Calculated properties

| Compound | System | Theory | Remark | Result |
|---|---|---|---|---|
| formation of Si(OH)4 and SnF4 from HF and SnF3(OSi(OH)3) in an aqueous medium | undissociated molecules at 1 mol/L in pure water, no explicit solvent | PBE0-D3(BJ)/SMD//B3LYP-D4 | checked against only a few measurements; the continuum hydrates HF too weakly | free-energy change ΔG from reactants to products at 25 °C -12.0 kJ mol⁻¹ |
| conversion of H2O2 and AlCl2(NH2)(H2O) to AlCl2(ONH2)(H2O) and H2O in an aqueous medium | undissociated molecules at 1 mol/L in pure water, no explicit solvent | r²SCAN-D4/SMD//B3LYP-D4 | checked against only a few measurements | free-energy change ΔG from reactants to products at 25 °C -90.4 kJ mol⁻¹ |
| aqueous reaction H2O + C2H8O2Si2 (SMILES O[Si]1(O)C[SiH2]C1) → Si(OH)3(CH2SiH2CH3) | undissociated molecules at 1 mol/L in pure water, no explicit solvent | PBE0-D3(BJ)/SMD//B3LYP-D4 | checked against only a few measurements | free-energy change ΔG from reactants to products at 25 °C -143.6 kJ mol⁻¹ |
| formation of GaCl2(OOH)(H2O) and Ga(OH)3(H2O) from H2O2 and Ga(OH)2(OGaCl2(H2O))(H2O) in aqueous solution | undissociated molecules at 1 mol/L in pure water, no explicit solvent | ωB97M-V/SMD//B3LYP-D4 | checked against only a few measurements | free-energy change ΔG from reactants to products at 25 °C 52.2 kJ mol⁻¹; electronic energy of reaction 64.7 kJ mol⁻¹ |
| aqueous reaction HOCl + H16Si10 (SMILES [SiH2]1[SiH]2[SiH2][SiH]3[SiH2][SiH]1[SiH2][SiH]([SiH2]2)[SiH2]3) → HCl + H16OSi10 (SMILES O[Si]12[SiH2][SiH]3[SiH2][SiH]([SiH2][SiH]([SiH2]3)[SiH2]1)[SiH2]2) | undissociated molecules at 1 mol/L in pure water, no explicit solvent | r²SCAN-D4/SMD//B3LYP-D4 | checked against only a few measurements | free-energy change ΔG from reactants to products at 25 °C -310.0 kJ mol⁻¹ |
| conversion of H3PO4 and Ti(OH)(OSiH3)3 to Ti(OH)(OSiH3)2(OP(O)(OH)2) and SiH3(OH) in aqueous medium | undissociated molecules at 1 mol/L in pure water, no explicit solvent | ωB97M-V/SMD//B3LYP-D4 | checked against only a few measurements | free-energy change ΔG from reactants to products at 25 °C 6.8 kJ mol⁻¹; electronic energy of reaction -10.1 kJ mol⁻¹ |
| aqueous-phase reaction between H3PO4 and Al(OH)2(NH2)(H2O) giving P(O)(OH)2(OAl(OH)2(H2O)) and NH3 | undissociated molecules at 1 mol/L in pure water, no explicit solvent | r²SCAN-D4/SMD//B3LYP-D4 | checked against only a few measurements | free-energy change ΔG from reactants to products at 25 °C -13.1 kJ mol⁻¹ |
| conversion of CH3COOH and Si(OH)2(CH3)(OSiH3) to Si(OH)2(CH3)(OC(O)(CH3)) and SiH3(OH) in aqueous medium | undissociated molecules at 1 mol/L in pure water, no explicit solvent | r²SCAN-D4/SMD//B3LYP-D4 | checked against only a few measurements | free-energy change ΔG from reactants to products at 25 °C 23.2 kJ mol⁻¹ |